{"compound": "C2H2 adsorbed on bare Ru(0001)", "system": "coverage 0.99 per nm², intact", "method": "RPBE", "shortest bond from adsorbate C to surface Ru [Å]": 2.16}